Calculated properties

With PBEsol, we obtain for a (0001) surface slab of Mg$_{2}$Sc$_{3}$Pd$_{4}$ (thickness t ≈ 9 Å (ordered-cell indices), Hf substitution at the outermost Sc sites) a WF of 3.06 eV.

With HSE12s, we obtain for the (100) surface of Nb2NiGe2 (space group C2/m) (17.1 Å film) a WF of 4.28 eV.

With vdW-DF2, we obtain for the (10$\bar{1}$0) facet of La$_{3}$AuGa$_{3}$Ge$_{2}$ (space group P$\bar{6}$2m, No. 189) (film 12.6 angstroms in thickness) a WF of 2.43 eV.

With optB88-vdW, we obtain for the (11$\bar{2}$0) facet of FePt$_{2}$Ni$_{2}$ (space group R3m, No. 160) (film 5.3 angstroms in thickness) a WF of 4.70 eV.

Calculations on the (110) surface of MgLaNiAl (space group Cmc21) (4.0 Å film) with PBEsol yield a WF of 3.54 eV.

Calculations on a (010) surface slab of Sc$_{3}$Sb$_{2}$Te (around 12 Å thick, {110} surface in the parent cubic setting, substitutional Bi on the outermost Sb sites) with HSE06 (remark: doubtful) yield a WF of 3.91 eV.

Calculations on the (100) facet of ScRhSi$_{3}$ (space group Cmmm, No. 65) (film 3.9 angstroms in thickness) with PBEsol yield a WF of 4.59 eV.

With r²SCAN+SOC, we obtain for the (11-20) surface of HfZrCN (space group P3m1) (8.0 Å film) a WF of 3.48 eV.

Calculations on the (010) facet of In$_{3}$AsSb$_{2}$ (space group Cmc2$_{1}$, No. 36) (film 9.3 angstroms in thickness) with OFR2 yield a WF of 4.24 eV.

With PBEsol, we obtain for the (001) facet of FeB-type HfSi (film 10.4 angstroms in thickness) a WF of 4.09 eV.

Calculations on the (110) facet of FeCoPd$_{4}$ (space group P4/mmm, No. 123) (film 7.6 angstroms in thickness) with GAM yield a WF of 4.56 eV.

Calculations on the (100) facet of HfTaSi (space group P4/nmm, No. 129) (film 9.5 angstroms in thickness) with PBEsol yield a WF of 4.24 eV.

Calculations on the (100) surface of RuCo2Ni3Al6 (space group P2/m) (18.1 Å film) with r2SCAN (remark: doubtful) yield a WF of 4.80 eV.

With PBEsol, we obtain for the (0001) surface of TaZn3 (space group P63/mmc) (11.1 Å film) a WF of 4.28 eV.

With HSE06, we obtain for the (010) facet of Sc$_{6}$AsS$_{5}$ (space group C2/m, No. 12) (film 5.5 angstroms in thickness) a WF of 2.63 eV.

With PBEsol, we obtain for the (11$\bar{2}$0) facet of Mg$_{3}$Hf$_{2}$ (space group R$\bar{3}$m, No. 166) (film 7.9 angstroms in thickness) a WF of 3.50 eV.

Calculations on the (11-20) surface of SrCa2Zn2Ga2 (space group R-3m) (11.2 Å film) with r²SCAN+SOC yield a WF of 3.37 eV.

Calculations on a neutral Br vacancy in a sheet of Bi2O2ClBr (under -2% of biaxial strain in its plane, 24-atom cell) with MS2 (remark: doubtful) yield a WF of 4.52 eV.

Calculations on the (100) facet of MnPdNiGa (space group I$\bar{4}$m2, No. 119) (film 5.7 angstroms in thickness) with PBEsol yield a WF of 4.42 eV.

Calculations on the (001) facet of ZrCuGe (space group Pnma, No. 62) (film 7.3 angstroms in thickness) with HISS yield a WF of 3.33 eV.

Calculations on the (11$\bar{2}$0) facet of VTlF$_{2}$ (space group R$\bar{3}$m, No. 166) (film 8.2 angstroms in thickness) with HSE06 (remark: doubtful) yield a WF of 2.76 eV.

Calculations on the (010) facet of Au$_{3}$GaSn (space group P2$_{1}$/m, No. 11) (film 6.3 angstroms in thickness) with r2SCAN yield a WF of 4.60 eV.

With r2SCAN, we obtain for the (001) facet of BaIrP (space group Cmce, No. 64) (film 11.5 angstroms in thickness) a WF of 3.85 eV.

With PBEsol, we obtain for the (100) surface of NbRhNi (space group Amm2) (13.5 Å film) a WF of 4.57 eV.